Task: estimate the r2SCAN+rVV10 result for HfO₂ (Pbcn, SG 60) with magnesium at 3.12% of cation sites, charge neutrality being kept by oxygen vacancies at 1.56% of oxygen sites (coherent with the (001) plane of the polar phase at 0% biaxial strain, in its own most stable orientation, one SQS supercell (Hf₃₁MgO₆₃)) (remark: not checked against measurements).
Answer: energy relative to the polar orthorhombic Pca2_1 film 91.4 meV per formula unit

Q: What does r2SCAN+rVV10 give for Au adatom on bare TiN(111), Ti-terminated (remark: this method missed its lab check on metal adatoms; the slab's magnetism may be an artefact)?
A: The atomic adsorption energy with respect to the isolated atom (negative means binding) is -4.537 eV.

Q: What does r2SCAN+rVV10//rev-vdW-DF2 give for SiCl₂F₂(ads) on Mo₃Si(110) with Si termination (remark: the same calculation in rev-vdW-DF2 missed its lab check on binding energies)?
A: The harmonic free energy of adsorption at 10 Pa and 200 °C is 0.81 eV, the harmonic free energy of adsorption at 10 Pa and 300 °C is 1.05 eV and the harmonic free energy of adsorption at 10 Pa and 400 °C is 1.28 eV.

Task: estimate the rev-vdW-DF2 result for the (0001) face of cobalt bearing a layer of surface-bound Me-amd (0.85 nm² cell, Me-amd: N,N'-dimethylacetamidinate) (remark: a forced packing, past saturation).
Answer: work function of the adsorbate-covered surface at 4.7 per nm² 2.24 eV and q_Bader per adsorbate (average, 4.7 nm⁻²) -0.58 e

Q: What does ωB97X-D3(BJ) give for gaseous SeCl (name: selenium monochloride)?
A: The charge on the Se atom from Hirshfeld population analysis (HPA) is 0.06 e, the charge on the Cl atom from Hirshfeld population analysis (HPA) is -0.06 e, the Hirshfeld spin on Se is 0.86 and the Hirshfeld spin on Cl is 0.14.

Q: What does rev-vdW-DF2 give for solid Ni(C12H28NP2SeTe)2 (C12H28NP2SeTe has SMILES CC(C)P(=[Se])(N=P([Te-])(C(C)C)C(C)C)C(C)C) (1 formula unit per primitive cell of the P1̄ molecular crystal) (remark: this method missed its lab check on differences between like compounds; this functional's sublimation energies depend on the pseudopotentials)?
A: The energy of sublimation in the static-lattice approximation is 222.6 kJ/mol, the molar enthalpy of sublimation at T = 298 K is 220.8 kJ/mol, the E_coh (relative to isolated molecules at the in-crystal geometry) is 233.4 kJ/mol and the molecular relaxation energy (gas-phase minimum minus isolated molecule at its crystal geometry) is -10.8 kJ/mol.

Task: estimate the rev-vdW-DF2 result for NH(ads) on Ir(211) (A = 1.09 nm²).
Answer: mean formation energy per adsorbate at 14.6 per nm², against NH₃(g) and H₂(g) 0.67 eV and mean formation energy per adsorbate at 16.4 per nm², against NH₃(g) and H₂(g) 0.78 eV

Task: estimate the ωB97M-V/SMD//B3LYP-D4 result for the third intermediate in the aqueous cleavage of the Si-O bond of Si(OSiH3)(OH)F-OSiH3 (a cluster model of SiO2) by water (helped by H3PO4) (3 further explicit waters, etchant at 1 mol/L, associative path; at this point: adduct).
Answer: Wiberg bond order (WBO) of the silicon–oxygen bond to the leaving group 0.38, IAO charge on the central Si atom 1.92 e and IAO charge q(O) of the leaving atom -0.84 e

Q: What does B3LYP-D4/C-PCM give for the aqueous cleavage of the Si-O bond of Si(CH2NH2)(OH)2-OSiH3 (a cluster model of a low-k film or a silane's monolayer) by HF2⁻ (microsolvated by 3 extra waters, 1 mol/L etchant, associative route) (remark: this method missed its lab check)?
A: The Gibbs free energy increase at 25 °C between the two points that define the ωB97M-V barrier is 37.7 kJ/mol.

Q: What does HSE06 on r2SCAN geometries give for a Ga atom (bonded to 6 O; to 5 O without the defect; 2.81 Å from the defect) at interstitial H (charge -1; as a hydroxyl; nearest metals Ga at 2.3 Å, Ga at 2.4 Å, In at 2.6 Å, Ga at 2.8 Å and Ga at 3.0 Å) in amorphous indium gallium oxide with an atomic In:Ga ratio of 1:5 (remark: such values missed their lab check; a learned potential made the glass; metals trap two of the electrons, and in HSE06 such forms are almost never as stable as charge +1)?
A: The ⁷¹Ga quadrupolar coupling constant C_Q is 15.1 MHz.

Task: estimate the rev-vdW-DF2//r2SCAN+rVV10 result for Zr(NEtMe)4 adsorbed on Si(100)-(2×1), with one OH and one H on each dimer, and every OH on the same side of the row (coverage 0.42 per nm², reacted: ZrC12H33N4 (with H from the surface, on O)) (remark: not checked against measurements; other products may be lower).
Answer: energy of reactive adsorption from the gas phase, negative for exothermic adsorption -2.30 eV

Q: What does PBE0-D3(BJ)/SMD//B3LYP-D4 with no outer waters and a literature proton hydration energy give for the reaction [MoO₂Cl₂(OH)(H₂O)]⁻(aq) ⇌ [MoO₃Cl₂(H₂O)]²⁻(aq) + H⁺(aq) (remark: the same calculation in ωB97M-V/SMD missed its lab check; the method's mean absolute error on like measurements is 4.1 log units)?
A: The dissociation constant (pKa, 25 °C) is 8.2.

Task: estimate the RPBE//rev-vdW-DF2 result for the formation of solid IrAl from IrCl(CO)₃(g) and 2 Al(CH₃)₃(g) with release of Al(CH₃)₂Cl(g), 3 CO(g) and 4 CH₃(g) (remark: this method missed its lab check, putting depositions too far uphill).
Answer: ZPE-uncorrected reaction energy (electronic energies only) 5.72 eV, free energy change of the reaction at 200 °C, 1 bar of each gas 2.07 eV, free energy change of the reaction at 300 °C, 1 bar of each gas 1.41 eV and free energy change of the reaction at 400 °C, 1 bar of each gas 0.76 eV

Task: estimate the rev-vdW-DF2 result for the reaction CH2* + O* → CH* + OH* on Rh(211) (remark: not checked against measurements).
Answer: ΔE_r (each adsorbed species calculated separately) -0.66 eV

Task: estimate the B2GP-PLYP-D3(BJ)//ωB97X-D3(BJ) result for gaseous NiO2⁺ (doublet, cation of: nickel dioxide).
Answer: electronic energy of the sextet relative to the doublet 1.05 eV

Task: estimate the ωB97M-V//PBE0-D3(BJ) result for the gas-phase reaction B(vinyl)3 → B(vinyl)2 + vinyl (remark: not checked against measurements).
Answer: ΔH_diss(298 K) of the bond 452.2 kJ/mol, ΔG (298 K, 1 bar) 395 kJ/mol, ΔG (500 K, 1 bar) 354 kJ/mol and ΔG (700 K, 1 bar) 313 kJ/mol

Task: estimate the r2SCAN+rVV10 result for the reaction Si-CH3 + H2 → Si-H + CH4 of one molecule with one Si-CH3 bond in Si₄₀C₄₄H₆₀ model of a-SiC:H at 42 at% H (at one 1.88 Å bond picked as typical, with the attacked Si bonded to 4 C, and the leaving C to 3 H and 1 Si at angles of 106°, 108° and 120° to the bond, at the transition state) (remark: the glass is a bond-switching model; other bonds change too).
Answer: q_Bader(attacked Si) 2.79 e, Bader charge of the leaving carbon -0.38 e, Bader charge of the molecule-derived attacking H -0.47 e and QTAIM charge of the transferred H atom 0.06 e

Task: estimate the r2SCAN+rVV10 result for antipolar orthorhombic (Pbca) Hf0.5Zr0.5O2 with Gd on 6.25% of the cation sites, Ge on 3.12% of the cation sites and compensating vacancies on 1.56% of the O sites (stress-free, one quasi-random Zr15Hf14Gd2GeO63 cell).
Answer: Ge effective coordination number 5.7, average length of bonds to Ge 1.921 Å, O effective coordination number 3.3 and average length of bonds to O 2.129 Å

Task: estimate the harmonic transition-state theory on optB88-vdW//rev-vdW-DF2 result for CH₂N* → HCN* + H* on the Si-terminated tetragonal MoSi₂(112) surface (remark: the same calculation in rev-vdW-DF2 missed its lab check on barriers; the surface itself rearranges; the barrier may be too low, as DFT didn't follow the whole path).
Answer: log10 k_b (s⁻¹ per site, unit coverages) at 300 °C 2.5

Task: estimate the r2SCAN molecular dynamics result for one impact of a neutral 15 eV He atom on pristine W(100) (normal incidence, impact parameters 0.90 Å to top-layer W and 1.31 Å to W at depth 1.5 Å, slab at 0 K, depth measured from the topmost host atom, positive inward) (remark: one trajectory, not a mean).
Answer: potential energy gained by the system at time 0.5 fs 0.04 eV, potential energy gained by the system at time 2.9 fs 0.14 eV, potential energy gained by the system at time 5.3 fs 0.38 eV, potential energy gained by the system at time 7.8 fs 1.35 eV, potential energy gained by the system at time 10.6 fs 8.21 eV and potential energy gained by the system at time 11.2 fs 8.92 eV

Task: estimate the harmonic transition-state theory on rev-vdW-DF2 result for the reaction NH2NH* → NHNH* + H* on N-terminated ε-TaN(10-11) (remark: this method missed its lab check on barriers).
Answer: log10 of the forward rate constant in s⁻¹ at 200 °C 9.1, log10 of the forward rate constant in s⁻¹ at 300 °C 9.8, log10 of the forward rate constant in s⁻¹ at 400 °C 10.2 and log10 k_b (s⁻¹ per site, unit coverages) at 300 °C -5.3

Task: estimate the LDA result for perovskite SrTiO₃:La,Al (1 La_Sr + 1 Al_Ti per 4 f.u.) (lowest in energy of the configurations sampled, (110) film biaxially strained by 0%, P1 structure, pseudocubic setting a ≤ b) (remark: the same calculation in PBEsol on the r2SCAN+rVV10 structure missed its lab check; for one orientation of the dopants).
Answer: a-axis high-frequency permittivity ε_∞ 5.62, ε_∞ (E ∥ b) 5.75 and high-frequency dielectric constant along c 5.72

Q: What does LDA give for (Zn, Hf)-codoped w-AlN with Zn on 12.5% and Hf on 12.5% of cation sites (fully relaxed, one Al₃₆Zn₆Hf₆N₄₈ SQS, uniform switching through the layered hexagonal (P6_3/mmc) structure) (remark: the same calculation in r2SCAN+rVV10 missed its lab check; real films switch at far lower fields)?
A: The intrinsic coercive field from the maximum slope of the switching path, forward is 18.1 MV/cm and the intrinsic coercive field from max. dE/dP along the path, backward switching is 18.7 MV/cm.

Q: What does PBEsol ΔSCF on r2SCAN geometries give for the complex formed by an O self-interstitial and Al-site Si in corundum (alumina) (charge -1, atom: Al with 7 O at 1.82 to 2.36 Å, 2.0 Å from the defect) (remark: such values missed their lab check, which had only other elements)?
A: The Al 2p binding energy shift with respect to the pristine bulk is -0.29 eV.

Task: estimate the r²SCAN result for LiTaO3 in R3c (LiNbO3-type structure, in tension along [10-10], other stresses relaxed).
Answer: min. phonon freq. (8.8% tensile strain, small-supercell q-points, excl. Γ acoustic modes, imaginary if < 0) 2.24 THz

Q: What does r2SCAN+rVV10//rev-vdW-DF2 give for the elementary step MoCl₅* → MoCl₄* + Cl* on B-covered Mo(110) with 23.2 preadsorbed B atoms per nm² (A = 1.12 nm²) (remark: this method puts whole depositions too far uphill; an adsorbed state may be short-lived)?
A: The ΔE_r (each adsorbed species calculated separately) is -3.21 eV.

Q: What does rev-vdW-DF2 give for bismuth adatom on a single layer of InSe in vacuum, with no substrate (remark: such values missed their lab check)?
A: The (+2/+1) thermodynamic transition level above the valence band edge is -0.30 eV, the (+2/+1) thermodynamic transition level below the conduction band edge is 1.76 eV, the absolute (+2/+1) transition level (vacuum level = 0) is -6.46 eV, the (+1/0) thermodynamic transition level above the valence band edge is 0.95 eV, the (+1/0) thermodynamic transition level below the conduction band edge is 0.51 eV and the absolute (+1/0) transition level (vacuum level = 0) is -5.21 eV.

Task: estimate the rev-vdW-DF2 result for the band of the antisymmetric C-H stretch of CH3 bonded to N (the lower in wavenumber of 2 such; 5 modes per cell) at the reacting site before the step O-Hf(C5H5)(NMe2)2* → O-HfH(C5H5)(NMe2)* + MeN=CH2 (earlier: HfCp(NMe2)3 binds at O-H and loses NMe2 as HNMe2) on alpha-cristobalite SiO₂ (101) surface carrying 4.9 × 10¹⁴ single silanols/cm² (simulation cell of 1.6 nm²) (remark: such values missed their lab check in r2SCAN+rVV10).
Answer: intensity-weighted band centre (harmonic) 2922 cm-1

Q: What does DD-r2SCAN give for Ti at an interstitial site in monoclinic hafnium oxide (spin-polarized, total moment 0 μB at charge state +2 and 1 μB at charge state +1) (remark: the spin is unsure; a lower electronic state was found; such barriers missed their lab check, and real ones can be far lower)?
A: The ΔE_b for e⁻ capture (Marcus), initial charge state +2 is 0.33 eV.

Q: What does ωB97M-V//ωB97X-D3(BJ) give for electron-induced dipolar dissociation (DD) of an isolated IrBr molecule into Ir⁺ and Br⁻ (remark: not checked against measurements; a ground state's spin is unsure)?
A: The reaction threshold energy from thermochemistry at 0 K is 8.68 eV.

Task: estimate the RPBE result for a Si monovacancy in orthorhombic zirconium monosilicide in Cmcm (remark: the same calculation in r2SCAN missed its lab check on diffusion in compounds).
Answer: effective E_f of the defect in stoichiometric material at 300 °C 2.10 eV

Q: What does HSE06 (relaxed in HSE06) give for an interstitial N2 molecule in amorphous In-Ga-Zn oxide (In:Ga:Zn = 5:1:3) (at a site beside a void where it rests at charge 0 as an N2 molecule, with N bonded to no metal, and N bonded to Zn at 2.40 Å, Fermi level at the conduction band minimum, against N2 gas) (remark: a learned potential made the glass; not checked against measurements; without dispersion; one site in one model)?
A: The formation energy in charge state 0 is 1.90 eV.